DFT results

compound  symmetry  method  average volume per atom [Å³ per atom]
Bi4Te5  R3m, rhombohedral  r2SCAN+rVV10  35.2
Ag2Ir2O5  Cm  r2SCAN  12.2
Hf2TiO6  Pbcn  r2SCAN  11.4
CdTiN2  Pna21  r2SCAN  13.9
WSi  P-6m2, hexagonal  r2SCAN  14.8
TiCu4As2P2  R-3m  r2SCAN+rVV10  15.8
CuGe2Sb2  P-3m1, trigonal  r2SCAN+rVV10  23.9
Sc3Sn4B  P-1  r2SCAN  21.4
V3Tc4Mn  Im-3m  r2SCAN+rVV10  13.5
TiTaF7  I4/mmm, tetragonal  r2SCAN+U+rVV10  12.4
Hf6Ge  Pbcm, orthorhombic  r2SCAN  21.6
Sc27WIn6Al20  Pm-3m, cubic  PBEsol  19.3